DFT results

| Crystal | Symmetry | Theory | Remark | Formation energy [eV per atom] |
|---|---|---|---|---|
| MoBiF | P-6m2 | LDA | doubtful: it includes the strain energy of another functional's geometry | -0.35 |
| Hf2W2C3 | R-3m | GGA-PBE | - | -0.25 |
| Na6CTe | R-3m, #166 | AM05 | - | 0.24 |
| AlB5As6 | Pm | PET-OMAD-S (machine-learned potential) | doubtful: it includes the strain energy of another functional's geometry | 0.04 |
| Ni3Cu3Sn2 | Amm2, #38 | optB88-vdW | doubtful: it includes the strain energy of another functional's geometry | 0.02 |
| RuCo | Pm-3m, #221 | r²SCAN | doubtful | 0.19 |
| NbMo2N3 | P-3m1, #164 | PET-MAD-S 1.6 (machine-learned potential) | - | -0.73 |
| ThCoAl4 | Cmcm, #63 | PET-OMat-S (machine-learned potential) | - | -0.49 |
| KNaAgI3 | Pmm2, #25 | SCAN | doubtful: it includes the strain energy of another functional's geometry | -1.19 |
| ScTaPd2Ge2 | R3m | r²SCAN | doubtful: it includes the strain energy of another functional's geometry | -0.62 |
| AuInSn | P3m1, #156 | TPSS | doubtful: it includes the strain energy of another functional's geometry | -0.09 |
| CuCo2InO4 | C2/m, #12 | GGA-PBEsol | - | -0.94 |